DFT results

CoAuS2 in P63/mmc was studied in DFT (r2SCAN), where its B<sub>0</sub> equals 116 GPa. pyrite-type nickel diselenide was studied in DFT (r2SCAN), where its B<sub>0</sub> equals 77 GPa. Ba<sub>3</sub>Zn<sub>5</sub>In<sub>2</sub>O<sub>11</sub> in F-43m was studied in DFT (r2SCAN), where its B<sub>0</sub> equals 113 GPa. Ti<sub>6</sub>Ga<sub>2</sub>C in P-62m was studied in DFT (r2SCAN), where its B<sub>0</sub> equals 144 GPa. Y<sub>3</sub>FeZn in C2/m was studied in DFT (r2SCAN), where its B<sub>0</sub> equals 51 GPa. ScPt<sub>3</sub>Ga<sub>2</sub> in P6<sub>3</sub>/mmc was studied in DFT (r2SCAN), where its B<sub>0</sub> equals 172 GPa. CuAu<sub>3</sub>Al in Cmcm was studied in DFT (r2SCAN), where its B<sub>0</sub> equals 150 GPa. Li<sub>2</sub>SrThF<sub>8</sub> in I-4 was studied in DFT (r2SCAN), where its B<sub>0</sub> equals 68 GPa. Within DFT (r2SCAN), Bi4Au3O12 in Im-3 is found to have a B<sub>0</sub> of 139 GPa. Pd<sub>2</sub>PtZn in P4/mmm was studied in DFT (r2SCAN), where its B<sub>0</sub> equals 195 GPa. Within DFT (r2SCAN), Rb<sub>2</sub>K<sub>2</sub>RuO<sub>4</sub> in C2/m is found to have a B<sub>0</sub> of 35 GPa. Sr<sub>2</sub>BiInS<sub>5</sub> in Cmc2<sub>1</sub> was studied in r2SCAN+rVV10, where its B<sub>0</sub> equals 50 GPa. Within DFT (r2SCAN), Ag<sub>2</sub>NiCr<sub>2</sub>Se<sub>6</sub> in C2/m is found to have a B<sub>0</sub> of 58 GPa. Mg<sub>6</sub>CoVO<sub>8</sub> in P4/mmm was studied in r2SCAN+U, where its B<sub>0</sub> equals 172 GPa. Within r2SCAN+rVV10, Sr<sub>2</sub>MgAsP in Cmc2<sub>1</sub> is found to have a B<sub>0</sub> of 47 GPa. Gd<sub>2</sub>CoGe<sub>2</sub> in C2/m was studied in DFT (r2SCAN), where its B<sub>0</sub> equals 84 GPa. CaLa<sub>2</sub>Co<sub>4</sub>Ga<sub>2</sub> in C2/m was studied in DFT (r2SCAN), where its B<sub>0</sub> equals 74 GPa. Within DFT (r2SCAN), VMoNi in P4/nmm is found to have a B<sub>0</sub> of 237 GPa. Within DFT (r2SCAN), Ca<sub>2</sub>Rh<sub>5</sub>Ga<sub>4</sub> in Fmmm is found to have a B<sub>0</sub> of 113 GPa. Within r2SCAN+U, Fe3O2F4 in C2/m is found to have a B<sub>0</sub> of 141 GPa. Mn<sub>2</sub>(PO<sub>4</sub>)(P<sub>2</sub>O<sub>7</sub>) in P-1 was studied in r2SCAN+U, where its B<sub>0</sub> equals 82 GPa. Ag(O<sub>2</sub>)F in P2<sub>1</sub> was studied in r2SCAN+rVV10, where its B<sub>0</sub> equals 34 GPa. La3Pd3Al8 in Immm was studied in DFT (r2SCAN), where its B<sub>0</sub> equals 86 GPa. CmBr<sub>2</sub>F in R3m was studied in r2SCAN+rVV10, where its B<sub>0</sub> equals 32 GPa.